Calculated properties

bcc Mo Σ19 (116)[11̄0] symmetric tilt grain boundary containing Nb, substituting for Mo 1.1 Å from the boundary plane, one solute atom per 0.61 nm² by r²SCAN (remark: this method missed its lab check) → E_seg relative to a substitutional site in bulk Mo (negative if bound) -0.01 eV